Computed values

DFT (r2SCAN) run on low-density amorphous InGaZnO4 (4.75 g/cm³), In atom (bonded to 5 O at 2.07 to 2.22 Å), pristine, quenched model 4 (remark: such values missed their lab check, which had only other elements; a learned potential made the glass) finished: ¹¹⁵In nuclear quadrupole coupling constant (C_Q) = 209 MHz, asymmetry ηQ of the quadrupole coupling tensor = 0.81